We ran PBEsol at r2SCAN's lattice on a Ga_i-B_Ga pair in gallium nitride (q = +1, point group Cs) and found that its boron–nitrogen bond distance in the defect center is 1.284 angstrom.